formula  space group  system  theory  result
AgGa4  Ccce  -  PBEsol  calculated band gap 0.00 eV
Ta3Fe  Fm-3m  V substituting for Ta (next to 4 Fe and 4 Ta), 1 in 24  PBE+rVV10L  density of states within about 0.4 eV of the Fermi level 0.811 states/eV per atom